Formula  Symmetry  Case  Method  Remark  Substitution energy E_sub [eV]
CaTi2O4-type MgAl2O4  -  Bi atom occupying a Mg lattice site (Bi_{Mg}), on 1 of 10 sublattice sites  WC  doubtful: it includes the strain energy of another functional's geometry  9.21
ordered Sc0.6Al0.4N  #166  C atom occupying a N lattice site (C_{N}) (site 3 of 3), on 1 of 20 sublattice sites  r2SCAN meta-GGA  -  4.31
Mg2Mo3O8  #186  In atom occupying a Mo lattice site (In_{Mo}), on 1 of 6 sublattice sites  HSE06 hybrid DFT  doubtful: it includes the strain energy of another functional's geometry  3.05
YAu2Ga2  I4/mmm  Li substituting for Ga, 1 in 10  r2SCAN meta-GGA  -  -0.24